Crystal	Space group	System	Theory	Theoretical smallest direct gap [eV]
CsNaI2	P-3m1	on the lattice of CsInI2	HSE06@PBE	4.260
YSc2InN4	I-4m2	+1.6% uniaxial strain along [110]	GGA-PBEsol	0.628
trigonal ordered In0.5Al0.5Sb	P3m1, #156	-	revTPSS	0.625
orthorhombic Hf2ZrTiO8	Amm2, #38	-	GGA-PBEsol	2.854